| crystal | symmetry | method | remark | E_mix (ref. LaAlO₃ and YAlO₃, both Pm3̄m) [meV/atom] |
|---|---|---|---|---|
| trigonal La₂YAl₃O₉ (lanthanum yttrium aluminum oxide) | P3̄m1 | SevenNet-0 (machine-learned potential) | doubtful: the cell and its end members may not have kept one structure | 2.506 |
| cubic La₃YAl₄O₁₂ (lanthanum yttrium aluminum oxide) | Im3̄m | BLYP | doubtful: it includes the strain energy of another functional's geometry | 4.027 |